Crystal	Symmetry	Case	Method	Remark	Result
diamond cubic Si	Fd-3m	B on Si's site next to Pt on Si's site, charge -1, Cs symmetry, atom: the defect's B, with 3 Si and 1 Pt as neighbours	r2SCAN	-	on-site IFC along the stiffest principal axis (rest of the lattice fixed) 16.5 eV/Å²; on-site force constant along the intermediate principal axis (all other atoms fixed) 9.99 eV/Å²; minimum principal value of the onsite force-constant tensor Φ_ii (all other atoms clamped) 8.67 eV/Å²
alpha-aluminum(III) oxide	-	H-Y pair (Hᵢ–Y_{Al}), charge -1, C3 symmetry, atom: the defect's H, with 1 Al and 1 Y as neighbours	r2SCAN	-	on-site IFC along the stiffest principal axis (rest of the lattice fixed) 22.3 eV/Å²; on-site force constant along the intermediate principal axis (all other atoms fixed) 5.02 eV/Å²; minimum principal value of the onsite force-constant tensor Φ_ii (all other atoms clamped) 5.00 eV/Å²; decrease in harmonic zero-point energy on replacing hydrogen with deuterium 85 meV
alpha-quartz silicon(IV) oxide	P3₂21, No. 154	N-Hf pair (N_{O}–Hf_{Si}), charge +2, C1 symmetry, atom: the defect's N, with 1 O, 1 Si and 1 Hf as neighbours	r2SCAN	-	on-site IFC along the stiffest principal axis (rest of the lattice fixed) 56.1 eV/Å²; on-site force constant along the intermediate principal axis (all other atoms fixed) 20.9 eV/Å²; minimum principal value of the onsite force-constant tensor Φ_ii (all other atoms clamped) 6.53 eV/Å²
monoclinic hafnium(IV) oxide	P2₁/c, No. 14	F-Si pair (Fᵢ–Si_{Hf}), charge -1, C1 symmetry, atom: the defect's F, with 1 Si and 7 O as neighbours	r2SCAN	-	on-site IFC along the stiffest principal axis (rest of the lattice fixed) 46.7 eV/Å²; on-site force constant along the intermediate principal axis (all other atoms fixed) 9.46 eV/Å²; minimum principal value of the onsite force-constant tensor Φ_ii (all other atoms clamped) 9.06 eV/Å²
4H-SiC	P63mc	interstitial F, 4H polytype, charge -1, C3v symmetry, atom: the defect's F, with 3 Si and 6 C as neighbours	r2SCAN	further local modes may be missing	on-site IFC along the stiffest principal axis (rest of the lattice fixed) 16.8 eV/Å²; on-site force constant along the intermediate principal axis (all other atoms fixed) 16.6 eV/Å²; minimum principal value of the onsite force-constant tensor Φ_ii (all other atoms clamped) 14.9 eV/Å²
beta-Si3N4	P63/m	interstitial O next to interstitial O, charge 0, C1 symmetry, atom: the defect's O with the shorter distance to its nearest Si, with 2 Si as neighbours	r2SCAN	further local modes may be missing	on-site IFC along the stiffest principal axis (rest of the lattice fixed) 42.1 eV/Å²; on-site force constant along the intermediate principal axis (all other atoms fixed) 14.6 eV/Å²; minimum principal value of the onsite force-constant tensor Φ_ii (all other atoms clamped) 11.6 eV/Å²
hafnium zirconate	Pc, No. 7	H-Sr pair (Hᵢ–Sr_{Hf}), polar orthorhombic phase, Hf and Zr in alternate (001) planes, charge -1, C1 symmetry, atom: the defect's H, with 1 O, 1 Zr and 1 Hf as neighbours	r2SCAN	-	on-site IFC along the stiffest principal axis (rest of the lattice fixed) 45.7 eV/Å²; on-site force constant along the intermediate principal axis (all other atoms fixed) 3.25 eV/Å²; minimum principal value of the onsite force-constant tensor Φ_ii (all other atoms clamped) 1.49 eV/Å²; decrease in harmonic zero-point energy on replacing hydrogen with deuterium 90 meV
w-aluminium nitride	-	C in an interstitial position (Cᵢ), charge +2, C3v symmetry, atom: the defect's C, with 1 N and 1 Al as neighbours	r2SCAN	-	on-site IFC along the stiffest principal axis (rest of the lattice fixed) 105.2 eV/Å²; on-site force constant along the intermediate principal axis (all other atoms fixed) 6.14 eV/Å²; minimum principal value of the onsite force-constant tensor Φ_ii (all other atoms clamped) 6.10 eV/Å²
indium gallium zinc oxide	P2/m, No. 10	H-F pair (Hᵢ–Fᵢ), Ga and Zn ordered in rows, charge 0, C1 symmetry, atom: the defect's H, with 1 O as neighbours	r2SCAN	-	on-site IFC along the stiffest principal axis (rest of the lattice fixed) 46.0 eV/Å²; on-site force constant along the intermediate principal axis (all other atoms fixed) 3.92 eV/Å²; minimum principal value of the onsite force-constant tensor Φ_ii (all other atoms clamped) 2.38 eV/Å²; decrease in harmonic zero-point energy on replacing hydrogen with deuterium 95 meV
monoclinic ZrO2	P21/c	N on O's site next to N on O's site, charge +3, at a 3-fold site of O, C1 symmetry, atom: one of the defect's two N, with 1 N and 3 Zr as neighbours	r2SCAN	-	on-site IFC along the stiffest principal axis (rest of the lattice fixed) 94.1 eV/Å²; on-site force constant along the intermediate principal axis (all other atoms fixed) 7.08 eV/Å²; minimum principal value of the onsite force-constant tensor Φ_ii (all other atoms clamped) 5.30 eV/Å²